Computed values

When cubic ZrIrPdAl (F-43m, no. 216) is calculated with DFT (r2SCAN), the unscreened plasma energy of free electrons is 4.66 eV, the lowest plasmon is 15.67 eV, the sunlight absorbed by an opaque piece is 47 %, the daylight through a 10 nm film is 39 % and the mean interband ε2 from 800 to 2500 nm is 33.